First-principles data

We ran the study of doping limits (r2SCAN, against HSE06's band edges) on trigonal InGeO3 (space group P-31m) and found that its n-type doping limit below the conduction-band bottom is -0.72 eV.